DFT results

tetragonal HfSbZr (P4/nmm) was studied in r2SCAN, where its magnitude of the Zr quadrupole coupling constant equals 33.6 MHz, its highest zero-field quadrupole resonance frequency of the Zr nuclei equals 10.1 MHz, its principal component of the electric field gradient at the antimony site equals -1.98 ×10²¹ V/m², its Sb quadrupolar asymmetry parameter ηQ equals 0.00, its magnitude of the Sb quadrupole coupling constant equals 25.9 MHz and its highest zero-field quadrupole resonance frequency of the Sb nuclei equals 7.78 MHz.
Within r2SCAN, K4Al3Si3O12Cl (P-43n) is found to have a magnitude of the O quadrupole coupling constant of 4.12 MHz, a highest zero-field quadrupole resonance frequency of the O nuclei of 1.23 MHz and a principal component of the electric field gradient at the chlorine site of 0.00 ×10²¹ V/m².
monoclinic Ge₂MnO₆Sr (C2/c) was studied in r2SCAN+U, where its magnitude of the Mn quadrupole coupling constant equals 10.2 MHz, its highest zero-field quadrupole resonance frequency of the Mn nuclei equals 2.74 MHz, its principal component of the electric field gradient at the germanium site equals -11.6 ×10²¹ V/m², its Ge quadrupolar asymmetry parameter ηQ equals 0.62, its magnitude of the Ge quadrupole coupling constant equals 55.2 MHz and its highest zero-field quadrupole resonance frequency of the Ge nuclei equals 8.91 MHz.
Ni(NH3)2Br2 (C2/m) was studied in r2SCAN+U+rVV10, where its magnitude of the N quadrupole coupling constant equals 2.49 MHz, its highest zero-field quadrupole resonance frequency of the N nuclei equals 1.90 MHz, its principal component of the electric field gradient at the bromine site equals -14.0 ×10²¹ V/m², its Br quadrupolar asymmetry parameter ηQ equals 0.26, its magnitude of the Br quadrupole coupling constant equals 104 MHz and its highest zero-field quadrupole resonance frequency of the Br nuclei equals 52.7 MHz.
monoclinic AuBiSb₂ (C2/m) was studied in r2SCAN+rVV10, where its magnitude of the Sb quadrupole coupling constant equals 90.4 MHz and its highest zero-field quadrupole resonance frequency of the Sb nuclei equals 27.0 MHz.
Within r2SCAN, tetragonal InIr₂SnSr (P4/nmm) is found to have a magnitude of the In quadrupole coupling constant of 28.9 MHz, a highest zero-field quadrupole resonance frequency of the In nuclei of 4.81 MHz, a principal component of the electric field gradient at the tin site of -8.20 ×10²¹ V/m² and a Sn quadrupolar asymmetry parameter ηQ of 0.00.
monoclinic C₁₂H₁₇NO₄S (P2₁) was studied in r2SCAN+rVV10, where its magnitude of the S quadrupole coupling constant equals 7.18 MHz and its highest zero-field quadrupole resonance frequency of the S nuclei equals 3.75 MHz.
delta-GeMn₂O₄ was studied in r2SCAN+U, where its magnitude of the Ge quadrupole coupling constant equals 31.7 MHz and its highest zero-field quadrupole resonance frequency of the Ge nuclei equals 5.11 MHz.